First-principles data

According to SevenNet-0+D3(BJ) (machine-learned potential), monoclinic AsPSe8Y2 in C2, no. 5 (remark: doubtful: it relaxed to a cell whose proportions differ from the given one's by over 8%; without LO-TO splitting) has a maximum zone-center phonon frequency (no LO-TO splitting) of 384 cm-1.
At the WC level, rock salt sodium bromide in Fm-3m, no. 225 (strained +2.25% in shear between [110] and [001]) shows a theoretical lowest direct band-gap energy E_dir of 4.001 eV. In the lab, unstrained NaBr (Fm-3m) shows a band gap of 7.7 eV (single crystal).